Calculated properties

ωB97M-V/SMD//B3LYP-D4 predicts that the second transition state in the aqueous cleavage of the Si-N bond of Si(NH2)(OH)2-N(SiH3)2 (a cluster model of silicon nitride) by water (helped by H3PO4) (3 further explicit waters, etchant at 1 mol/L, associative path; at this point: H transfer) has a WBI of the Si–N bond to the leaving group of 0.68, a net atomic charge of the silicon centre from intrinsic atomic orbitals of 1.80 e and an IAO charge on the leaving N of -1.34 e.
ωB97M-V/SMD//B3LYP-D4 gives TS2 of Si-N scission by HF(aq) (silicon nitride modeled as the cluster Si(NH2)2(OH)-NHSiH3) (3 further explicit waters, etchant at 1 mol/L, associative path; at this point: H transfer) a WBI of the Si–N bond to the leaving group of 0.76, a net atomic charge of the silicon centre from intrinsic atomic orbitals of 1.76 e and an IAO charge on the leaving N of -1.18 e.
ωB97M-V/SMD//B3LYP-D4 predicts that the second transition state in the aqueous cleavage of the Si-N bond of Si(OSiH3)2(NH2)-NHSiH3 (a cluster model of silicon oxynitride) by HF (3 further explicit waters, etchant at 1 mol/L, associative path; at this point: Si-O forms) has a WBI of the Si–N bond to the leaving group of 0.71, a net atomic charge of the silicon centre from intrinsic atomic orbitals of 1.83 e, an IAO charge on the leaving N of -1.20 e and a bond order (Wiberg) of the nascent Si–O bond of 0.14.
ωB97M-V/SMD//B3LYP-D4 gives the seventh transition state in the aqueous cleavage of the Si-N bond of Si(NH2)2(OH)-NHSiH3 (a cluster model of silicon nitride) by acetic acid (3 further explicit waters, etchant at 1 mol/L, associative path; at this point: Si-N breaks) a WBI of the Si–N bond to the leaving group of 0.18, a net atomic charge of the silicon centre from intrinsic atomic orbitals of 1.78 e and an IAO charge on the leaving N of -0.97 e.